{"compound": "NbWCr2N2", "space_group": "P4/nmm", "system": "(100)-oriented surface, 4.5 Å film", "method": "DFT-PBE", "remark": "doubtful", "mean nearest-neighbour (NN) spacing [Å]": 1.937, "z_max − z_min of the slab's atomic positions [Å]": 3.179, "separation of the closest pair of atoms [Å]": 1.842}
{"compound": "WMo", "space_group": "Cmmm", "system": "(010) surface, 4.5 Å film", "method": "DFT-PBE", "mean nearest-neighbour (NN) spacing [Å]": 2.592, "z_max − z_min of the slab's atomic positions [Å]": 2.054, "separation of the closest pair of atoms [Å]": 2.588}
{"compound": "FeNiB2", "space_group": "Amm2", "system": "(010)-oriented surface, 7.3 Å film", "method": "DFT-PBE", "mean nearest-neighbour (NN) spacing [Å]": 1.934, "z_max − z_min of the slab's atomic positions [Å]": 5.794, "separation of the closest pair of atoms [Å]": 1.734}
{"compound": "ZnHgSSe", "space_group": "R3m", "system": "(11-20)-oriented surface, 4.1 Å film", "method": "DFT-PBEsol", "mean nearest-neighbour (NN) spacing [Å]": 2.341, "z_max − z_min of the slab's atomic positions [Å]": 2.488, "separation of the closest pair of atoms [Å]": 2.264}
{"compound": "carbon", "space_group": "Fmmm", "system": "atomically thin sheet, 4 layers", "method": "r2SCAN+rVV10", "mean nearest-neighbour (NN) spacing [Å]": 1.417, "distance between the outermost atomic planes [Å]": 10.18, "average spacing between adjacent layers [Å]": 3.392}
{"compound": "PtAuSn8", "space_group": "C222", "system": "(100) surface, 9.7 Å film", "method": "DFT-PBEsol", "mean nearest-neighbour (NN) spacing [Å]": 2.724, "z_max − z_min of the slab's atomic positions [Å]": 8.819, "separation of the closest pair of atoms [Å]": 2.657}
{"compound": "ordered Hf0.5Ti0.5Si", "system": "film with its surfaces parallel to the (100) planes, about 7 Å thick (on the ordered crystal's own axes), with Ta for the outermost Ti", "method": "DFT-PBEsol", "mean nearest-neighbour (NN) spacing [Å]": 2.484, "distance between the outermost atomic planes [Å]": 5.807, "first-neighbor distance from a substitutional site to the film's host atoms [Å]": 2.478}
{"compound": "Sc3In2N5", "space_group": "C2/m", "system": "(100) surface, 9.2 Å film", "method": "DFT-PBEsol", "mean nearest-neighbour (NN) spacing [Å]": 2.147, "z_max − z_min of the slab's atomic positions [Å]": 8.069, "separation of the closest pair of atoms [Å]": 1.997}
{"compound": "monoclinic hafnium(IV) oxide", "system": "(010)-oriented surface, 10.3 Å film", "method": "DFT-PBEsol", "mean nearest-neighbour (NN) spacing [Å]": 2.031, "z_max − z_min of the slab's atomic positions [Å]": 9.361, "separation of the closest pair of atoms [Å]": 1.918}
{"compound": "chromium monosilicide", "space_group": "P213", "system": "(001)-oriented surface, 4.5 Å film", "method": "DFT-PBEsol", "remark": "doubtful", "mean nearest-neighbour (NN) spacing [Å]": 2.241, "z_max − z_min of the slab's atomic positions [Å]": 2.731, "separation of the closest pair of atoms [Å]": 2.150}
{"compound": "LiAg2Ge", "system": "(110) film, about 9 Å thick, with Pd for the outermost Ag", "method": "DFT-PBE", "mean nearest-neighbour (NN) spacing [Å]": 2.622, "distance between the outermost atomic planes [Å]": 6.923, "first-neighbor distance from a substitutional site to the film's host atoms [Å]": 2.529}
{"compound": "Cu", "space_group": "Fm-3m", "system": "(110) surface, 8.7 Å film", "method": "DFT (LDA)", "mean nearest-neighbour (NN) spacing [Å]": 2.432, "z_max − z_min of the slab's atomic positions [Å]": 7.307, "separation of the closest pair of atoms [Å]": 2.417}
{"compound": "ordered Ga0.5Al0.5Sb", "space_group": "P3m1", "system": "(11-20)-oriented surface, 4.4 Å film", "method": "DFT-PBE", "mean nearest-neighbour (NN) spacing [Å]": 2.642, "z_max − z_min of the slab's atomic positions [Å]": 2.767, "separation of the closest pair of atoms [Å]": 2.635}
{"compound": "Cd2ZnS2Se", "space_group": "I-4m2", "system": "(100) surface, 8.1 Å film", "method": "DFT-PBEsol", "mean nearest-neighbour (NN) spacing [Å]": 2.407, "z_max − z_min of the slab's atomic positions [Å]": 6.664, "separation of the closest pair of atoms [Å]": 2.281}
{"compound": "half-Heusler DyPtBi", "system": "(110)-oriented surface, 4.7 Å film", "method": "DFT-PBEsol", "mean nearest-neighbour (NN) spacing [Å]": 2.709, "z_max − z_min of the slab's atomic positions [Å]": 2.649, "separation of the closest pair of atoms [Å]": 2.658}
{"compound": "Ga2Cu", "space_group": "Fm-3m", "system": "(110)-oriented surface, 10.2 Å film", "method": "DFT-PBEsol", "mean nearest-neighbour (NN) spacing [Å]": 2.488, "z_max − z_min of the slab's atomic positions [Å]": 8.165, "separation of the closest pair of atoms [Å]": 2.471}
{"compound": "TiTaRe2", "space_group": "Fm-3m", "system": "(110) surface, 4.5 Å film", "method": "DFT-PBE", "mean nearest-neighbour (NN) spacing [Å]": 2.615, "z_max − z_min of the slab's atomic positions [Å]": 2.188, "separation of the closest pair of atoms [Å]": 2.614}
{"compound": "NiCuIn", "space_group": "P3m1", "system": "(11-20)-oriented surface, 10.6 Å film", "method": "DFT-PBE", "mean nearest-neighbour (NN) spacing [Å]": 2.576, "z_max − z_min of the slab's atomic positions [Å]": 8.687, "separation of the closest pair of atoms [Å]": 2.517}
{"compound": "C54 TiGe2", "space_group": "Fddd", "system": "(001) surface, 10.9 Å film", "method": "DFT-PBEsol", "mean nearest-neighbour (NN) spacing [Å]": 2.613, "z_max − z_min of the slab's atomic positions [Å]": 8.977, "separation of the closest pair of atoms [Å]": 2.564}
{"compound": "Ag4WO4", "space_group": "I4/mmm", "system": "(001) surface, 9.7 Å film", "method": "DFT-r2SCAN", "mean nearest-neighbour (NN) spacing [Å]": 2.111, "z_max − z_min of the slab's atomic positions [Å]": 7.744, "separation of the closest pair of atoms [Å]": 1.882}
{"compound": "W3SeS5", "system": "atomically thin sheet", "method": "DFT-r2SCAN", "mean nearest-neighbour (NN) spacing [Å]": 2.423, "distance between the outermost atomic planes [Å]": 3.280, "lattice parameter along the a axis [Å]": 5.548, "average distance between S and its 3 nearest neighbours [Å]": 2.410, "average distance between Se and its 3 nearest neighbours [Å]": 2.537}
{"compound": "NaFeAs", "space_group": "P4/nmm", "system": "(100) surface, 7.9 Å film", "method": "DFT-PBE", "remark": "doubtful", "mean nearest-neighbour (NN) spacing [Å]": 2.487, "z_max − z_min of the slab's atomic positions [Å]": 6.932, "separation of the closest pair of atoms [Å]": 2.266}
{"compound": "CaCdPb", "space_group": "P-62m", "system": "(10-10) surface, 20.0 Å film", "method": "DFT-PBEsol", "mean nearest-neighbour (NN) spacing [Å]": 3.065, "z_max − z_min of the slab's atomic positions [Å]": 18.69, "separation of the closest pair of atoms [Å]": 2.936}
{"compound": "Ga2AlAs2Sb", "space_group": "Imm2", "system": "(100) surface, 4.2 Å film", "method": "DFT-PBE", "mean nearest-neighbour (NN) spacing [Å]": 2.476, "z_max − z_min of the slab's atomic positions [Å]": 3.757, "separation of the closest pair of atoms [Å]": 2.421}
{"compound": "ordered In0.5Ga0.5Sb", "space_group": "Cm", "system": "(010)-oriented surface, 8.7 Å film", "method": "DFT-PBE", "mean nearest-neighbour (NN) spacing [Å]": 2.837, "z_max − z_min of the slab's atomic positions [Å]": 6.580, "separation of the closest pair of atoms [Å]": 2.725}
{"compound": "LiCuS", "space_group": "P42/mmc", "system": "(101)-oriented surface, 9.5 Å film", "method": "DFT-PBEsol", "mean nearest-neighbour (NN) spacing [Å]": 2.317, "z_max − z_min of the slab's atomic positions [Å]": 8.055, "separation of the closest pair of atoms [Å]": 2.223}
{"compound": "ordered Ge0.5Si0.5O2", "space_group": "P21", "system": "(001)-oriented surface, 21.1 Å film", "method": "DFT-PBEsol", "mean nearest-neighbour (NN) spacing [Å]": 1.653, "z_max − z_min of the slab's atomic positions [Å]": 20.65, "separation of the closest pair of atoms [Å]": 1.619}
{"compound": "CaBi2", "space_group": "Cmcm", "system": "(001)-oriented surface, 4.5 Å film", "method": "DFT-PBEsol", "mean nearest-neighbour (NN) spacing [Å]": 3.066, "z_max − z_min of the slab's atomic positions [Å]": 2.579, "separation of the closest pair of atoms [Å]": 2.961}
{"compound": "ordered MoS1.5Se0.5", "space_group": "Cm", "system": "atomically thin sheet, 1 layer", "method": "PBE+D3(BJ)", "mean nearest-neighbour (NN) spacing [Å]": 2.421, "distance between the outermost atomic planes [Å]": 3.294, "lattice parameter along the a axis [Å]": 3.184, "lattice constant b [Å]": 5.510}
{"compound": "ordered SnS1.75Se0.25", "space_group": "Pm", "system": "atomically thin sheet, 2 layers", "method": "PBE+D3(BJ)", "mean nearest-neighbour (NN) spacing [Å]": 2.591, "distance between the outermost atomic planes [Å]": 8.997, "average spacing between adjacent layers [Å]": 5.870}
{"compound": "Mg2Zn2S3Se", "space_group": "P3m1", "system": "(11-20) surface, 5.9 Å film", "method": "DFT-r2SCAN", "mean nearest-neighbour (NN) spacing [Å]": 2.333, "z_max − z_min of the slab's atomic positions [Å]": 4.326, "separation of the closest pair of atoms [Å]": 2.243}
{"compound": "CsRbPtCl6", "space_group": "F-43m", "system": "(110)-oriented surface, 11.0 Å film", "method": "DFT-PBE", "mean nearest-neighbour (NN) spacing [Å]": 2.614, "z_max − z_min of the slab's atomic positions [Å]": 10.52, "separation of the closest pair of atoms [Å]": 2.338}